compound, symmetry, system, method, remark, overall reaction energy per atom removed [eV]
"(100) crystal plane of beta-phase ZrF4, as a surface", -, "reaction Zr* + 4 F* + Htfac(g) → Zr vacancy + ZrF3(tfac)(g) + HF(g) (tfac = trifluoroacetylacetonate) at a top Zr atom (originally bonded to 6 F), 1.54 nm² cell", rev-vdW-DF2//r²SCAN+rVV10, r2SCAN+rVV10 missed its lab check on which materials etch, 2.55
α-AlF3(01-12) with one added AlF3 unit, -, "reaction Al* + 3 F* + NH3(g) → AlF3(NH3)(g) at the added Al atom (originally bonded to 5 F), 1.92 nm² cell", RPBE//r²SCAN+rVV10, not checked against measurements, 0.32
NiCl2(10-14), -, "reaction Ni* + 2 Cl* + 2 Hacac(g) → Ni vacancy + Ni(acac)2(g) + 2 HCl(g) at a top Ni atom (originally bonded to 5 Cl), 1.44 nm² cell", r²SCAN+rVV10, this method missed its lab check on which materials etch; another spin state is close in energy, 2.71
CoCl2 in its bulk form, R-3m, etch reaction CoCl2(s) + CO(g) → CoCl2(CO)(g), RPBE//r²SCAN+rVV10, only r2SCAN+rVV10 has a lab check's verdict; another spin state is close in energy, -0.05
pristine wurtzite ZnO(10-10), -, "reaction Zn* + 2 HCl(g) + 2 CO(g) → Zn vacancy holding 2 H + ZnCl2(CO)2(g) at a top Zn atom (originally bonded to 3 O), 1.34 nm² cell", rev-vdW-DF2//r²SCAN+rVV10, not checked against measurements, -1.56
β-ZrF4(100) with one added ZrF4 unit, -, "reaction Zr* + 4 F* + 4 Al(CH3)3(g) → Zr(CH3)4(g) + 4 AlF(CH3)2(g) at the added Zr atom (originally bonded to 6 F), 1.54 nm² cell", rev-vdW-DF2//r²SCAN+rVV10, r2SCAN+rVV10 missed its lab check on which materials etch, 2.75
HfF4 (amorphous), -, "reaction Hf* + 4 F* + HCOOH(g) → Hf vacancy + HfF3(HCOO)(g) + HF(g) at a top Hf atom (originally bonded to 6 F), 1.39 nm² cell", r²SCAN+rVV10, this method missed its lab check on which materials etch; one site of one small amorphous model, 3.17
fluorinated m-HfO2(-111) with 18.3 F/nm², -, "reaction Hf* + 4 F* + SiH4(g) → Hf vacancy + HfHF3(g) + SiH3F(g) at a top Hf atom (originally bonded to already come out onto the surface, 6.3 Å from its site, and has 6 F), in a rebuilt form of the surface, 1.31 nm² cell", ωB97M-V//r²SCAN+rVV10, "r2SCAN+rVV10 missed its lab check on which materials etch; the surface has many rebuilt forms, and lower ones may exist; the surface is metastable, as it has a lower form", 3.84